Computed values

clean α-Al2O3(0001) slab, surface O atom (bonded to H and 3 Al; 0.1 Å below the adsorbate-free surface's top heavy atom) beside reacted HF (split into F (on Al) and H (on O)), surface coverage 0.73 nm⁻² by r2SCAN on r2SCAN+rVV10 geometries (remark: other products may be lower) => Bader charge of O (ground state) -1.55 e, Bader charge of O (with the core hole, counting its charge) -0.94 e